DFT results

[PBE] Ni2Cu(11-20) surface (P-3m1, No. 164), 6.3 Å thick film: density of states within about 0.2 eV of the Fermi level = 1.414 states/eV per atom, spin polarisation near the Fermi level = -71.94 %, largest spin moment on one atom = 0.692 μB
[r²SCAN] TiAu2 (I4/mmm), (001) surface, 8.5 Å film: magnetic moment = 0.24 μB/atom
[MACE-MPA-0+D3(BJ) (machine-learned potential)] BiNbCl8 (P2, No. 3): volume = 28.8 Å³/atom
[revTPSS] Zr4CN3 (P2/m, No. 10): density of states within about 0.4 eV of the Fermi level = 0.280 states/eV per atom
[PET-OMat-S (machine-learned potential)] Ti2CoNi3Si6 (Amm2), neutral Ni-on-Si antisite (next to 2 Co, 2 Ni, 4 Si and 2 Ti), 24-atom cell, from the pure elements: formation energy = 1.07 eV
[HSE06] hexagonal-diamond Ge (P63/mmc), (10-11) surface, 10.7 Å film, hydrogen-capped: electron affinity = 3.43 eV
[PBEsol] In2Ga2P3Bi(0 1 0) surface (Cm, No. 8), 6.1 Å thick film: electron affinity = 4.64 eV
[LDA] CdZnSb3I (Cc): elastic Debye temperature = 181.8 K
[PBE+D2] ordered Mg0.5Cd0.5S0.5Te0.25Se0.25 (Pm, No. 6) (remark: doubtful: it includes the strain energy of another functional's geometry): formation energy = -0.76 eV/atom
[rev-vdW-DF2] Ta2Te (P4/nmm, No. 129), two-dimensional structure, 1-layer: mean distance to the nearest neighbour = 2.882 Å, height between the outermost atoms = 7.729 Å, lattice constant a = 3.448 Å
[LDA] ordered Ge0.5Si0.5O2(1 1 0) surface (C2221, No. 20), 10.2 Å thick film: ionization potential = 8.73 eV
[HSE06@PBE] ordered In0.2Ga0.8P(1 0 0) surface (Imm2, No. 44), 4.0 Å thick film: ionization potential = 6.04 eV